Computed values

W2V2S5Se3 [P3m1], neutral V vacancy (next to 6 S), 36-atom cell / rVV10 / density of electronic states g(E) within roughly 0.4 eV on either side of the Fermi level: 0.248 states/eV per atom / largest local magnetic moment (spin contribution): 0.827 μ_B
Ta3B4 [Immm], W substituting for Ta (7-fold site), 1 in 15 / MGGAC / density of electronic states g(E) within roughly 0.4 eV on either side of the Fermi level: 0.275 states/eV per atom
Ca2TiPd3Sb4 [C222], Sn substituting for Sb (site 1 of 3), 1 in 12 / AM05 / density of electronic states g(E) within roughly 0.4 eV on either side of the Fermi level: 0.481 states/eV per atom / spin polarization near E_F: 1.76 % / largest local magnetic moment (spin contribution): 0.060 μ_B
orthorhombic CaCu2O3 [#59], cobalt dopant on a calcium site (Co_Ca), 1 in 8 / r²SCAN (remark: doubtful) / density of electronic states g(E) within roughly 0.4 eV on either side of the Fermi level: 0.184 states/eV per atom / net spin magnetisation per cell: 1.617 μ_B